{"compound": "Mg2PN3", "space_group": "Cmc21, #36", "system": "Mn incorporated on the Mg sublattice, substituted fraction x = 1/16", "method": "r2SCAN+rVV10", "net spin moment of the cell [μB]": 5, "largest spin moment on one atom [μB]": 4.138}
{"compound": "Sc3WHf3N8", "space_group": "R-3m, #166", "method": "GGA-PBEsol", "formation energy [eV per atom]": -1.76}
{"compound": "La2Pd2Sn", "system": "(100) film, about 12 Å thick (on the ordered crystal's own axes), with Y for the outermost La", "method": "HSE", "density of states within about 0.2 eV of the Fermi level [states/eV per atom]": 0.393}
{"compound": "CaNi4Sb2", "space_group": "P42/mnm", "system": "(100) surface, 3.8 Å film", "method": "GGA-PBEsol", "density of states within about 0.2 eV of the Fermi level [states/eV per atom]": 1.374}
{"compound": "Cs2Fe4Sb3P", "space_group": "Amm2, #38", "method": "PET-OMat-S (machine-learned potential)", "shear modulus (Hill average) [GPa]": 10.57, "Young's modulus (Hill average) [GPa]": 28.47, "highest zone-centre vibration of the computed cell [cm⁻¹]": 329.5, "Poisson's ratio (Hill average)": 0.347, "longitudinal speed of sound in a polycrystal [km/s]": 2.770, "transverse speed of sound in a polycrystal [km/s]": 1.342}
{"compound": "MgLaYAg", "space_group": "P4mm, #99", "method": "WC", "remark": "doubtful: it includes the strain energy of another functional's geometry", "formation energy [eV per atom]": -0.18}
{"compound": "Cr2TiO4", "space_group": "Fddd, #70", "system": "neutral native O interstitial, simulation box of 28 atoms", "method": "PBEsol+DMFT", "largest lasting moment of a d shell in the paramagnet [μB]": 3.840, "largest instantaneous moment of a d shell [μB]": 3.908}
{"compound": "L12 PdCu3", "space_group": "Pm-3m, #221", "system": "Cr incorporated on the Cu sublattice, substituted fraction x = 1/24", "method": "BEEF-vdW", "remark": "doubtful: it includes the strain energy of another functional's geometry", "substitution energy [eV]": 0.57}
{"compound": "NaPSe3", "space_group": "P-1, #2", "system": "neutral Se monovacancy (site 2 of 3), vs. pure elements, 30 atoms/cell", "method": "SG4", "formation energy [eV]": 0.63}
{"compound": "ZrTiTe4", "space_group": "P2/m", "system": "neutral Ti vacancy, 48-atom cell", "method": "r2SCAN+D3(BJ)", "mean outward shift of the defect site's first shell of neighbours [Å]": 0.039, "largest shift of a host atom [Å]": 0.116}
{"compound": "CaFeIrP2", "space_group": "I-4m2", "method": "r²SCAN", "formation energy [eV per atom]": -0.80}
{"compound": "Ti3VC2", "space_group": "P63/mmc, #194", "method": "HISS", "remark": "doubtful: the cell's symmetry or starting geometry may have kept it from a lower structure", "density of states within about 0.4 eV of the Fermi level [states/eV per atom]": 0.405}
{"compound": "Ti6FeGe2", "space_group": "P-62m", "system": "neutral Fe-on-Ge antisite, 27-atom cell, from the pure elements", "method": "r²SCAN", "remark": "doubtful: the cell isn't fully relaxed", "formation energy [eV]": 2.30}
{"compound": "(11-20) InGaNAs surface", "space_group": "R3m, #160", "system": "7.4 Å slab", "method": "r²SCAN", "mean distance to the nearest neighbour [Å]": 2.117, "distance between the film's outermost nuclei [Å]": 7.165, "shortest distance between two atoms [Å]": 1.863}
{"compound": "Zn3S2Te", "space_group": "P3m1", "system": "(11-20) surface, 7.9 Å film", "method": "r2SCAN+rVV10+SOC", "electron affinity [eV]": 3.49}
{"compound": "AgCu4", "space_group": "P4/nmm, #129", "method": "GGA-PBEsol", "volume [Å³ per atom]": 12.4}